tetragonal perovskite BaTiO₃, platinum interstitial (Ptᵢ) by hybrid DFT (HSE06) (remark: the perfect host is probably unstable at 0 K; a lower state may be missing; a further charge may be stable; this method missed its lab check) => lowest thermodynamically stable charge state 0.00 e
MgZnO₂ (Pmc2₁, orthorhombic), manganese atom occupying a magnesium lattice site (MnMg), ordered alloy by r²SCAN with HSE06 band edges (remark: this method missed its lab check) => lowest thermodynamically stable charge state 0.00 e